DFT results

Ga3Au2MgCa2 (space group Cm, monoclinic); DFT (r2SCAN); stiffness matrix element C44 54.0 GPa; stiffness matrix element C55 32.2 GPa; stiffness matrix element C66 30.7 GPa; stiffness matrix element C15 -0.5 GPa; stiffness matrix element C25 6.9 GPa; stiffness matrix element C35 7.3 GPa
Fe4ZrMg (space group F-43m, cubic); DFT (r2SCAN); volume-specific absorption cross-section σ_abs/V of a small sphere in H₂O (400–700 nm) 15 μm²/μm³; volume-specific absorption cross-section σ_abs/V of a small sphere in H₂O (700–1350 nm) 4.6 μm²/μm³
GaBaAsO (space group P6_3mc, hexagonal); DFT (r2SCAN); density-of-states mass of conduction electrons 0.32 m_e; effective density of states at the conduction band edge at 300 K 4.6e+18 cm^-3; energy offset of the second conduction band from the first 0.00 eV; mh 0.60 m_e; DOS effective mass m*_DOS (holes) 1.3 m_e; NV (300 K) 3.7e+19 cm^-3
CuCr2Se4 (space group Fd-3m); DFT (r2SCAN); real part of the dielectric function at 633 nm 9.0; imaginary part of the dielectric constant at a wavelength of 633 nm 8.5
AgCuPd2 (space group P4/mmm, tetragonal); DFT (r2SCAN); L* value 81; a* 1; b* 6; CIELAB chroma C* 7
Sr2CrTaO6 (space group Fm-3m); r2SCAN+U; Cr-projected spin moment magnitude from a calculation with spin-orbit coupling 2.37 μ_B
CaYIrGe2 (space group C2/m); DFT (r2SCAN); reflectivity at 450 nm 44 %; reflectivity at 550 nm 43 %; reflectivity at 633 nm 43 %; reflectivity at 650 nm 44 %
Al3Ni2Y (space group P6/mmm, hexagonal); DFT (r2SCAN); unscreened Drude plasma energy 4.07 eV; smallest principal Drude plasma energy ħω_p 3.66 eV; lowest bulk plasmon energy 15.55 eV; plasmonic figure of merit −ε′/ε″ at 633 nm 0.00; fraction of incident sunlight absorbed by an opaque specimen 39 %; visible light transmittance of a 10 nm film 31 %
C10H12BrNO3 (space group P2_1, monoclinic); r2SCAN+rVV10; hydrostatic pressure coefficient of the energy gap -152 meV/GPa; calculated slope of Eg versus the natural logarithm of volume 1.75 eV; calculated volume deformation potential of the minimum direct band gap 1.88 eV; bulk modulus of elasticity 11.5 GPa
Ta3CS3 (space group P2_1/m, monoclinic); DFT (r2SCAN); ρλ along the worst axis 110 ×10⁻¹⁶ Ω m²
ScMnGa2 (space group Cmcm); DFT (r2SCAN); density of states at the Fermi level 0.50 per eV per atom
Cd2CuCs3F9 (space group C2/m, monoclinic); hybrid DFT (HSE06); calculated minimum direct energy gap 4.07 eV
Hg3USe2F6 (space group C2/m); r2SCAN+rVV10; effective mass of holes in the a direction 1.9 m_e; hole mass along the b-axis 2.1 m_e; mh* (⊥ ab plane) 6.1 m_e
Hg(ClO4)2·6H2O (space group P-3m1, trigonal); r2SCAN+rVV10; valence-band separation Ev1 − Ev2 0.00 eV
MnMgBi2S4Br2 (space group C2/m, monoclinic); DFT (r2SCAN); Vzz at the Bi nucleus -31.3 ×10²¹ V/m²; quadrupole asymmetry parameter for bismuth 0.20; absolute value of eQV_zz/h at the bismuth nucleus 320 MHz; Bi NQR frequency ν_NQR (highest line) 53.1 MHz; Vzz at the Mg nucleus -0.41 ×10²¹ V/m²; quadrupole asymmetry parameter for magnesium 0.84
Ti6Rh7Ga16 (space group Fm-3m); DFT (r2SCAN); average Bader volume of Ti 11.8 Å³; average Bader volume of Rh 19.1 Å³; average Bader volume of Ga 14.7 Å³
Al3CuTb3Ge2 (space group P-62m, hexagonal); DFT (r2SCAN); stiffness matrix element C11 139 GPa; stiffness matrix element C12 61.4 GPa; stiffness matrix element C13 59.8 GPa; stiffness matrix element C33 174 GPa; stiffness matrix element C44 85.8 GPa
Pd8Ge2Bi (space group C2/m); DFT (r2SCAN); ⟨q_Bader⟩(Pd) -0.20 e; ⟨q_Bader⟩(Ge) 0.53 e; ⟨q_Bader⟩(Bi) 0.55 e
LaTiO2N (lanthanum titanium oxynitride) (space group Imma, orthorhombic); DFT (r2SCAN); hydrostatic pressure coefficient of the energy gap -0.5 meV/GPa; calculated slope of Eg versus the natural logarithm of volume 0.11 eV; calculated volume deformation potential of the minimum direct band gap 0.11 eV; bulk modulus of elasticity 208 GPa
Ti4N5 (space group I4/m, tetragonal); DFT (r2SCAN); bare plasma frequency ωpl 3.53 eV; square root of the mean-square Fermi velocity 4.68 ×10⁵ m/s; product of electrical resistivity ρ and carrier mean free path λ 18.9 ×10⁻¹⁶ Ω m²; minimum plasma energy ħω_p 3.40 eV; Drude plasma energy (maximum over directions) 3.77 eV; resistivity × MFP along the best axis 17.6 ×10⁻¹⁶ Ω m²
Bi2CoGaO6 (space group Cm); r2SCAN+U; m* of holes at 3° from the a-axis 0.82 m_e; hole mass along the b-axis 0.91 m_e; hole effective mass mh* at 3° from the (001) normal 3.7 m_e
C11H14O3S2 (space group P2_1, monoclinic); r2SCAN+rVV10; nearest-neighbour bond length d(C–H) 1.08 Å; nearest-neighbour bond length d(C–O) 1.21 Å; shortest C–C distance 1.39 Å; nearest-neighbour bond length d(O–S) 1.45 Å; nearest-neighbour bond length d(C–S) 1.76 Å
La2Rh3AgAs4 (space group P-4m2); DFT (r2SCAN); Vzz at the La nucleus -1.42 ×10²¹ V/m²; quadrupole asymmetry parameter for lanthanum 0.84; absolute value of eQV_zz/h at the lanthanum nucleus 7.09 MHz; La NQR frequency ν_NQR (highest line) 1.40 MHz; Vzz at the Ag nucleus 0.90 ×10²¹ V/m²; quadrupole asymmetry parameter for silver 0.00
La2NiRh3Ga4 (space group P-4m2); DFT (r2SCAN); Rh 4d orbital occupancy per atom 8.4; occupied Rh 4d band centre relative to EF -2.57 eV; Ga 4s orbital occupancy per atom 1.1; occupied Ga 4s band centre relative to EF -6.86 eV; Ga 4p orbital occupancy per atom 2.0; occupied Ga 4p band centre relative to EF -2.92 eV